DFT results

[r2SCAN+rVV10] strontium bismuth oxide (Sr7Bi3O2) in I4/mmm: calculated bandgap energy = 0.00 eV
[HSE06] Zn2Cd2TeSe3 in C2: calculated bandgap energy = 1.70 eV
[DD-r2SCANH with spin-orbit coupling] SnBe2GeAs4 in I-4: calculated bandgap energy = 1.21 eV
[r2SCAN] intermetallic Fe4CoAl5 in P4/mmm, NM calculation: calculated bandgap energy = 0.00 eV
[r2SCAN] barium lanthanum oxide (Ba2La2O5) in C2/m: calculated bandgap energy = 3.24 eV
[r2SCANh] Zn7CaBa8As8F8 in I-4m2: calculated bandgap energy = 1.48 eV
[DD-r2SCANH with spin-orbit coupling] ordered AlAs0.5P0.5 in P-4m2: calculated bandgap energy = 2.12 eV
[r2SCAN+rVV10] ReBi24Te23Se24 in P1: calculated bandgap energy = 0.00 eV